crystal & symmetry & case & theory & remark & phonon thermal conductivity at 300 K with the defect's mass mismatch but unchanged force constants [W/mK] \\
\hline
3C-SiC & F-43m & W on Si's site, charge +2, no free-carrier scattering, 1e20 defects/cm³ & PBEsol (partly with r²SCAN force constants) + T-matrix and Boltzmann transport & the same calculation in r2SCAN missed its lab check on dopants that give free carriers; from a small supercell, whose images affect the defect strongly & 165 \\